Simulation summary

With DFT-r2SCAN, we obtain for AgGaCr₄Se₈ (F4̄3m, no. 216) an Ag 4d electron count per atom (filled states) of 9.8, a barycentre of the filled part of the Ag 4d band referenced to the valence band edge Ev of -3.62 eV, a Ga 4s electron count per atom (filled states) of 1.1, a barycentre of the filled part of the Ga 4s band referenced to the valence band edge Ev of -7.47 eV, a Ga 4p electron count per atom (filled states) of 1.6 and a Cr 3d electron count per atom (filled states) of 4.7.
Calculations on TlPu₂Cl₆ (P3̄1m, no. 162) with r2SCAN+rVV10 yield a magnetic moment of 1.22 μ_B/atom.
With DFT-r2SCAN, we obtain for Sc4C2Bi (R-3m) a Sc-3d N(EF) per eV per Sc atom of 0.41, a C-2p N(EF) per eV per C atom of 0.020, a Bi-6s N(EF) per eV per Bi atom of 0.013 and a Bi-6p N(EF) per eV per Bi atom of 0.26.
With DFT-HSE06, we obtain for BiGa₂SbO₈ (Cmmm, no. 65) a theoretical bandgap energy of 1.64 eV.